Calculated properties

Within vdW-DF-C09, a sheet of PtSeTe (P-3m1) (2 layers) is found to have a calculated band gap E<sub>g</sub> of 0.00 eV.
Within MACE-MPA-0 (machine-learned potential), Ni<sub>2</sub>Mn<sub>3</sub>Cr (Amm2) is found to have an atomic volume of 11.5 Å³ per atom.
A neutral sulfur vacancy defect (Vac<sub>S</sub>) (site 2 of 5) in Pb<sub>7</sub>S<sub>5</sub>SeTe (Imm2) (28-atom cell, from the pure elements) was studied in HSE06 (remark: doubtful: it includes the strain energy of another functional's geometry), where its energy of formation equals 2.33 eV.
Iridium at a substitutional site (Ir<sub>Si</sub>) in c-Si (1 in 54) was studied in PET-OMat-S (machine-learned potential), where its substitution energy equals 0.67 eV.
The (10-10) facet of Co<sub>2</sub>Mo (P6<sub>3</sub>/mmc) (12.0 Å film) was studied in PBEsol, where its surface energy equals 3.13 J/m2.
Within r²SCAN, gallium substituting for cadmium (Ga<sub>Cd</sub>) in wurtzite CdSe (1 in 18) is found to have a calculated widest band gap in the vicinity of the Fermi level of 0.974 eV and a calculated E<sub>gap</sub> (HOMO-LUMO) of 0.000 eV. As measured, undoped CdSe (α, P63mc) has a band gap of 1.74 eV (298 K).
Within HISS+SOC, the (001) facet of rock-salt SrPo (16.9 Å film) (remark: doubtful: it includes the strain energy of another functional's geometry) is found to have a surface energy of 0.27 J/m2.
Within HSE06, a neutral hydrogen interstitial defect (H<sub>i</sub>) in Pd<sub>4</sub>GeSe<sub>8</sub> (R-3m) (26-atom cell, from the pure elements) (remark: doubtful: it includes the strain energy of another functional's geometry) is found to have an energy of formation of 0.26 eV.
Within SevenNet-l3i5 (machine-learned potential), the (110) facet of Hf<sub>3</sub>SiC (Cmcm) (9.7 Å film) is found to have a surface energy of 1.84 J/m2.
Within PBEsol, a neutral C vacancy in LaAl2C2 (P-3m1) (30-atom cell, from the pure elements) is found to have an energy of formation of 1.58 eV.
Within r²SCAN, the (11-20) facet of VCrCsCl<sub>6</sub> (P312) (12.4 Å film) is found to have a CBM depth below vacuum of 5.04 eV.
Within LDA, WTa<sub>3</sub>S<sub>7</sub>Se (Cm) is found to have an electronic density of states near the Fermi level (within about 0.4 eV) of 0.512 states/eV per atom.